First-principles data

the barium gold nitride Ba2AuN in R3m was studied in PET-OMAD-S (machine-learned potential), where its elastic constant C44 equals 22.03 GPa, its Poisson's ratio (Hill) equals 0.316, its polycrystalline longitudinal sound velocity equals 2.913 km/s, its transverse sound velocity vt of the polycrystalline aggregate equals 1.512 km/s and its Debye temperature (elastic) equals 167.8 K.

famatinite Cu3SbS4 in I-42m (+2.4% biaxial strain in the (100) plane, other dimensions held) was studied in r2SCAN meta-GGA, where its average nearest-neighbour interatomic distance equals 2.344 Å, its shortest Sb–neighbor distance in the first coordination shell equals 2.472 Å and its d_max from Sb to its first coordination shell equals 2.472 Å.

intermetallic Ni2Sn3 in P-3m1 was studied in HSE06 hybrid DFT, where its lowest optical-branch frequency at the BZ center (negative for an imaginary mode) equals 70.03 cm⁻¹.

Within HSE06 hybrid DFT, B2 InPd (under uniaxial strain of +1.5% in the [111] direction) is found to have a density of states N(E) averaged over approximately EF ± 0.2 eV of 0.266 states/eV per atom, a mean Fermi velocity ⟨vF⟩ of 12.95 10⁵ m/s, an E(ε) − E(0) of 2.229 meV/atom and a uniaxial normal stress (compression negative) of 2.352 GPa.

Within HSE12s, the manganese boride Mn2B in I4/mcm (under 8 GPa pressure) is found to have a density of states N(E) averaged over approximately EF ± 0.2 eV of 0.458 states/eV per atom.

ordered Ba0.5Ca0.5Sr2InO in I4/mmm was studied in GGA-PBEsol, where its density of states N(E) averaged over approximately EF ± 0.2 eV equals 0.805 states/eV per atom.

Rb2MgSiSe4 in I-42m (on the lattice of Rb2MgSiS4) was studied in HSE06 hybrid DFT, where its average nearest-neighbour interatomic distance equals 2.547 Å and its average Se-site bond length (first coordination sphere) equals 2.282 Å.

Within GGA-PBEsol, intermetallic HfCuAl in P-6m2 is found to have a bulk modulus B0 of 133 GPa.